Crystal & Symmetry & System & Method & Remark & Result \\
\hline
zinc-blende GeSi & - & Cr atom occupying a Si lattice site & r²SCAN & - & QTAIM charge of the Cr atom with the defect in the 0 charge state 0.76 e; QTAIM charge of the Cr atom with the defect in the -1 charge state 0.74 e \\
diamond cubic Si & Fd-3m & vacancy on Si's site, charge +2, no free-carrier scattering & HSE06 (partly with r²SCAN force constants) + T-matrix and Boltzmann transport & the same calculation in r2SCAN missed its lab check on dopants that give free carriers; the change in the bonds probably reaches beyond the atoms calculated; from a small supercell, whose images affect the defect strongly; a lower structure may have been missed; this charge state may not be the stable one; rough, as an atom is too loosely held to be harmonic & κ$_{L}$ at 300 K with 1 × 10¹⁷ defects/cm³ 171 W m⁻¹ K⁻¹; κ$_{L}$ at 300 K with 1 × 10¹⁸ defects/cm³ 156 W m⁻¹ K⁻¹; lattice thermal conductivity (LTC) with 1 × 10^19 defects/cm^3 at T = 300 K 113 W m⁻¹ K⁻¹; phononic thermal conductivity at 300 K with 1 × 10²⁰ defects per cubic centimeter 48.6 W m⁻¹ K⁻¹ \\
α-quartz SiO$_{2}$ & P3$_{2}$21, no. 154 & O self-interstitial paired with a C atom occupying a Si lattice site, in its lowest form at each charge & DD-r²SCAN & not checked against measurements & charge-state +1 relaxation volume, Fermi level pinned to the valence band edge -7.3 Å^3; trace of the relaxation volume tensor for q = +1, E$_{F}$ at the CBM 13.4 Å^3 \\
one Al adatom on 2% biaxially tensile-strained free-standing monolayer 1H-MoS$_{2}$ with two S vacancies, one on each face, as near as they can be & - & - & r²SCAN+rVV10 & this method missed its lab check & binding energy at the most stable site, relative to the free atom (positive = bound) 2.96 eV; energy at the top of the pass-through barrier, relative to the atom far from the sheet -1.12 eV; energy change on moving one Al atom from the bulk to its most stable site 0.77 eV; ΔE$_{TS}$ for passing through the sheet (ref. bulk Al) 2.61 eV; energy at the most stable site relative to an adatom on the pristine sheet -1.07 eV; transition-state energy for passing through the sheet, relative to an adatom on the pristine sheet 0.77 eV \\
O vacancy with 2 Al in place of Hf and Zr beside it near the interface of orthorhombic Hf0.5Zr0.5O2(100) on amorphous SiO2 & - & 0.3 Å into the orthorhombic Hf0.5Zr0.5O2 from interface 1 & HSE & one site in one model; shallow levels aren't counted & thermodynamically stable charge state at E$_{F}$ = E$_{VBM}$ of orthorhombic Hf$_{0.5}$Zr$_{0.5}$O$_{2}$ 2 e; thermodynamically stable charge state at E$_{F}$ = E$_{CBM}$ of orthorhombic Hf$_{0.5}$Zr$_{0.5}$O$_{2}$ -2 e \\
free-standing (101) slab of polar orthorhombic (Pca21) ZrO$_{2}$ with 8 cation layers & - & polar axis c, in-plane lattice relaxed, with areas as cut, bare, faces named by its polarization as cut & r²SCAN+rVV10 & not checked against measurements; the film left that phase as it relaxed, and what it became depends on the search & lower principal in-plane strain from the bulk's lattice (positive if tensile) -4.97 %; higher principal in-plane strain from the bulk's lattice (positive if tensile) 2.48 %; energy gained by relaxing the in-plane lattice 33.1 meV per cation \\
surface dissociation step CCCC(ad) → 2 C2(ad) on rhodium(111) & - & - & r²SCAN+rVV10//rev-vdW-DF2 & not checked against measurements; the slab's lower magnetic state isn't used & ΔE$_{rxn}$ (species adsorbed separately) 0.04 eV \\
MoO$_{2}$Br$_{2}$* + Al* → MoO$_{2}$Br* + AlBr* step on the (110) surface of Mo & - & - & rev-vdW-DF2 & close to its periodic image, so may depend on the cell's size & Mo-Br bond length in the transition state (breaking bond) 3.32 Å; Br-Al bond length in the transition state (forming bond) 3.14 Å; imaginary frequency of the transition state (magnitude, rigid slab) 73 1/cm; net Bader charge of the adsorbate at the transition state -1.84 e; ΔZPE‡ (forward) -0.02 eV \\
amorphous GaZnO_x (Ga/Zn = 1/1) & - & interstitial H (charge 0; as H on metal; nearest metals Zn at 1.7 Å, Zn at 2.0 Å, Ga at 3.0 Å, Ga at 3.1 Å and Ga at 3.1 Å) & HSE06 on r²SCAN geometries & not checked against measurements; a learned potential made the glass; this form is never the stable one in HSE06 & In, Ga and H hyperfine-induced ESR width (SD of the full spectrum about its centre) 16.4 mT; overall ESR hyperfine broadening from In, Ga and H nuclei (standard deviation σ, single dominant nucleus excluded) 1.4 mT; spin participation number divided by the number of atoms in the cell (N ≈ 160) 0.039 \\
BaTiO$_{3}$ (perovskite) & - & (001) film clamped to the lattice of SrVO3, space group P4mm, pseudocubic axes a ≤ b & GGA-PBEsol & the same calculation in PBEsol on the r2SCAN+rVV10 structure missed its lab check & optical dielectric constant along the a axis 6.00; ε$_{∞}$ along b 6.00; c-axis electronic dielectric constant 5.01 \\
HF adsorbed on zinc-blende ZnS(110), with one H2S for each top Zn, a third of them split into SH and H & - & coverage 0.82 per nm², intact & r²SCAN+rVV10 & not checked against measurements; the surface is metastable, as it has a lower form & ΔE$_{ads}$ (negative means binding) -0.56 eV \\
amorphous multicomponent oxide with In, Ga and Zn cations in a mole ratio of 2:1:3 & - & Ga atom (with a share of the trapped electrons; neighbours O at 1.89, 1.93 and 1.96 Å; nearest metal In at 2.83 Å; 1.55 Å from the defect) at an O vacancy (charge 0; the missing O was bonded to 1 In, 2 Ga and 1 Zn; nearest metals Ga at 1.5 Å, In at 1.9 Å, Zn at 2.0 Å, Ga at 2.4 Å and In at 3.2 Å) & r²SCAN & a learned potential made the glass & s-electron gain inside the atomic sphere vs. the same atom with no defect 0.10 \\
polar orthorhombic ZrO$_{2}$ (space group 29) with cation-site Ba at 3.12% and compensating O vacancies on 1.56% of the O sublattice & - & (001) film at -2% biaxial strain, one quasi-random Zr31BaO63 cell, uniform polarization reversal with oxygen crossing the cation planes, through Pbcm & r²SCAN & the same calculation in r2SCAN+rVV10 missed its lab check; real films switch at far lower fields & forward-switching intrinsic E$_{c}$, from the steepest gradient of the energy–polarization path 17.7 MV/cm; backward-switching intrinsic E$_{c}$, from the steepest gradient of the energy–polarization path 15.5 MV/cm \\
Zr$_{2}$SnC MAX phase & - & r2SCAN structure & r²SCAN & - & (ρ₀λ)_a, constant mean free path 12.4 ×10⁻¹⁶ Ω m²; (ρ₀λ)_c, constant mean free path 23.6 ×10⁻¹⁶ Ω m²; resistivity-mean free path product ρλ in the constant-λ approximation (from the orientationally averaged conductivity) 14.8 ×10⁻¹⁶ Ω m² \\
antiparallel bilayer of boron phosphide on MoS2 in AbA Ac stacking & - & sites lettered from the bottom, anions in capitals, strained to a common lattice & r²SCAN+rVV10 & not checked against measurements & energy relative to AbA Ba stacking 25.59 meV per unit cell; interlayer spacing d (between the facing atomic planes) 3.747 Å; ΔV (top vacuum − bottom vacuum) 124.7 mV \\
the 180° domain wall on (010) in polar orthorhombic (Pca21) HfO2 & - & with the tetragonal pattern kept and the polar layers shifted by half a cell, at -3% biaxial strain across the polar axis & HSE06 on r²SCAN+rVV10 geometries & not checked against measurements & calculated energy band gap (of a single domain, on the supercell's k-mesh) 6.05 eV; calculated energy band gap (with the walls, on the supercell's k-mesh) 5.97 eV; E$_{VBM}$ − E$_{VBM}$(single domain) 0.09 eV; CBM shift with respect to the single domain 0.01 eV \\
HfO$_{2}$ doped with 12.5% W (cation-site basis) in the polar orthorhombic Pca2_1 phase, with 6.25% cation vacancies (cation-site basis) as charge compensation & - & stress-free, one quasi-random Hf26W4O64 cell, lowest unconstrained path found for polarization reversal in 32 formula units & r²SCAN+rVV10 & not checked against measurements; the path passes a structure below both polar states; the saddle is unconfirmed & polarization switching barrier 22.2 meV per formula unit \\
In$_{2}$Bi & P6$_{3}$/mmc, no. 194 & r2SCAN structure & HSE06 + Boltzmann transport with a constant mean free path & the same calculation in r2SCAN missed its lab check; without dispersion, so weakly bound layers or chains may lie too far apart & apparent carrier density 1/(e·abs(⟨R$_{H}$⟩)) at 295 K 1.51 ×10²² cm⁻³; 295 K Hall mobility per nm of MFP 3.06 cm²/(V s) \\
short-circuited metal-insulator-metal stack (metal: Rh(110), insulator: wurtzite Al$_{0.67}$Sc$_{0.33}$N(0001)) & - & 8 cation planes thick, ordered alloy with zigzag chains of the rarer cation, fcc Rh strained to fit the film, abrupt single-domain model & RPBE on r²SCAN+rVV10 geometries & not checked against measurements; the electrode is strained by up to 5.0% & electric field in the film perpendicular to the interfaces (positive in the polarisation direction) -5.0 MV/cm \\
amorphous multicomponent oxide with In, Ga and Zn cations in a mole ratio of 2:1:2 & - & O atom (bonded to 2 Ga and 1 Zn; to 1 In and 2 Ga without the defect; 2.65 Å from the defect) at interstitial H (charge -1; as H on metal; nearest metals Ga at 1.7 Å, Ga at 1.8 Å, In at 2.7 Å, Zn at 3.0 Å and Ga at 3.3 Å) & LAK on r²SCAN geometries & such values missed their lab check; a learned potential made the glass; usually not the lowest form at this charge & ¹⁷O quadrupolar coupling constant C_Q 3.74 MHz \\
interstitial O in amorphous InGaZnO4 & - & at a site where it rests at charge 0 as a peroxide ion, with O bonded to Ga at 2.00 Å, Zn at 2.28 Å, and O bonded to Ga at 1.93 Å, Zn at 2.14 Å, In at 2.43 Å, Fermi level at the conduction band minimum, against ½O2 & HSE & a learned potential made the glass; not checked against measurements, and a related check on crystals missed; one site in one model; includes a lasting rearrangement of the glass & E$_{f}$ (q = -2) -0.86 eV \\
O vacancy near the interface of SiO$_{2}$ on the (0001) and (000-1) faces of 4H-SiC & - & 2.6 Å into the amorphous SiO2 from interface 1, the Si face, (0001), of 4H-SiC against SiO2, at a site bonded to 2 Si & HISS & one site in one model; the carrier is trapped on other atoms nearby; not converged with the cell's size; the same calculation in HSE06 missed its lab check & effective correlation energy U_eff at charge state +1 -0.82 eV \\
the gas-phase dissociative ionization e⁻ + GeH2(tBu) → GeH(tBu) + H⁺ + 2 e⁻ & - & - & ωB97M-V//ωB97X-D3(BJ) & not checked against measurements & minimum energy thermochemically required for the reaction at 0 K 15.81 eV \\
amorphous Al2O3 with 7.2 OH per nm², carrying the product of Ru(dmbd)(CO)3 → Ru(dmbd)(CO)2* + CO & - & reaction Ru(dmbd)(CO)2* + H2 → Ru(dmbd)(CO)(H2)* + CO (with the co-reactant's H-H bond parted), 1.11 nm² cell & ωB97M-V//r²SCAN+rVV10 & not checked against measurements; one patch of a glass that a learned potential made; the slab has a lower form & activation barrier relative to the adsorbed state 1.39 eV; apparent activation energy relative to the separated reactants 1.27 eV; reaction energy from the separated reactants to the adsorbed products 0.73 eV; reaction energy from the separated reactants to the separated products 1.05 eV; desorption energy of the gaseous by-product 0.32 eV \\